Simulation summary

r2SCAN gives La3Mn2Ga9 (space group Immm) a lanthanum 5d occupation number per atom of 2.3, a mean energy of the filled lanthanum 5d states measured from the Fermi level of -2.62 eV, a lanthanum 4f occupation number per atom of 0.2, a mean energy of the filled lanthanum 4f states measured from the Fermi level of -1.78 eV, a manganese 3d occupation number per atom of 5.5 and a mean energy of the filled manganese 3d states measured from the Fermi level of -3.23 eV.
r2SCAN gives Cs2TlBiO4 (space group I-4) a bismuth 6s occupation number per atom of 1.6, a barycentre of the filled part of the Bi 6s band referenced to the valence band edge Ev of -8.83 eV, a bismuth 6p occupation number per atom of 1.4, a barycentre of the filled part of the Bi 6p band referenced to the valence band edge Ev of -3.95 eV, an oxygen 2p occupation number per atom of 5.0 and a barycentre of the filled part of the O 2p band referenced to the valence band edge Ev of -2.73 eV.